DFT results

* α-cristobalite SiO2(101) surface with 4.9 single silanol groups per nm², band of the bend of NH bonded to C and Hf (the lower in wavenumber of 2 such; one mode per cell) at the reacting site after the step O-HfCl3* + MeNH2 → O-HfCl2(NHMe)* + HCl (earlier: HfCl4 binds at O-H and loses Cl as HCl), slab model with a cell area of 1.6 nm²: r2SCAN+rVV10 (remark: not checked against measurements; the product may have lower forms; less sure, as it couples to atoms that were held) IR intensity per cell with the field normal to the surface 26 km/mol